Simulation summary

Within HSE06-D3(BJ)//r2SCAN+rVV10, the reaction BH3(g) → BH2* + H* (dissociative adsorption) at the two atoms of one dimer (bare Si and bare Si) on clean Si0.5Ge0.5(001)-(2×1) at the in-plane lattice constant of Si (−2.0% strain) (slab model with a 2.36 nm² lateral cell) (remark: not checked against measurements; one random arrangement of the alloy) is found to have an adsorption energy before reaction (negative if bound) of -2.07 eV and a reaction energy (from the separated reactants to the product) of -1.99 eV.
gaseous IrCl2Br2 (name: dibromodichloroiridium) was studied in ωB97M-V//ωB97X-D3(BJ) (remark: a ground state's spin is unsure), where its electronic energy of the quartet relative to the doublet equals 0.05 eV.